Computed values

At the r²SCANh level, TiSiC2 (space group No. 160) (under 3 GPa) shows a calculated band gap of 2.11 eV.
At the DD-PBE0 level, Rb2CaCd2Te4 (space group C2/m) (on the lattice of Cs2CaCd2Te4) shows a calculated band gap of 2.45 eV.
At the DFT-HSE06 level, SiGe3O8 (space group P2/m) shows a calculated band gap of 4.44 eV.
At the DFT-HSE06 level, VCoGe (space group F-43m) shows a calculated band gap of 1.62 eV.